Computed values

DFT (PBEsol) run on L21 AlRu2Ti finished: theoretical band gap = 0.0 eV
DFT (PBEsol) run on MgO3Zn2 (I-4m2, tetragonal), point defect Cu_Mg, 1 in 5 finished: lattice constant a = 3.253 Å, lattice constant c = 13.39 Å, mean distance from the doped site to its 4 nearest neighbours = 1.979 Å, change in volume per atom = -0.316 %
DFT (PBEsol) run on In6SSe2Te3, 2D slab finished: formation energy = -0.4 eV per atom
DFT (PBEsol) run on gallium arsenide (P3m1, trigonal), point defect Cd_Ga, 1 in 18 (remark: doubtful: it includes the strain energy of another functional's geometry) finished: substitution energy = 1.0 eV